First-principles data

Compound & Space group & System & experimental value & Functional & Result \\
\hline
alpha-MoSi$_2$ & - & - & resistivity = 21.5 μΩ cm (C11b, 298 K), resistivity = 12.6 μΩ cm (tetragonal, MoSi2 type, single crystal, along c, 298 K) & DFT-r2SCAN & electrical resistivity along the a axis at room temperature 17 μΩ cm; ρ (I ∥ c) at room temperature 12 μΩ cm \\
monoclinic BaAu$_2$GeSe$_2$S$_2$ & C2, monoclinic & electrons & - & HSE06 + spin-orbit coupling & 600 K Seebeck coefficient when doped to 1e+18 carriers per cubic centimeter -523 μV/K; 600 K Seebeck coefficient when doped to 1e+19 carriers per cubic centimeter -327 μV/K; 600 K Seebeck coefficient when doped to 1e+20 carriers per cubic centimeter -148 μV/K; 600 K Seebeck coefficient when doped to 1e+21 carriers per cubic centimeter -59 μV/K \\
tetragonal Sc$_3$Ru$_2$Pd & P4/mmm, tetragonal & - & - & DFT-r2SCAN & phonon energy ħω below which 50% of the resistivity ρ(77 K) arises 15 meV \\
monoclinic BaGdCl$_5$ & C2/c, monoclinic & - & - & r2SCAN+rVV10 and HSE06 & ion-clamped dielectric constant 3.39; lattice contribution to the permittivity ε$_{latt}$ 9.03; optical index n 1.84; refractive index anisotropy (Δn) 0.034; reflectivity below the band gap 0.087; electronic polarisability 18.9 Å³ per formula unit \\